Calculated properties

cesium rhodium selenide CsRhSe2 (space group #164), (11-20) surface plane, 7.7 Å film
functional: DFT-PBEsol
electron affinity (EA): 2.76 eV

rubidium rhenium bromide Rb2ReBr6 (space group #225), (111) surface plane, 12.1 Å film
functional: DFT-HSE06
remark: not the ground state
electron affinity (EA): 3.69 eV

GaSF (space group Pnnm), sheet, 3 layers
functional: DFT-r2SCAN
electron affinity (EA): 4.81 eV

yttrium gold oxide YAuO (space group #129), (100) surface plane, 3.8 Å film
functional: r²SCAN+rVV10
electron affinity (EA): 3.38 eV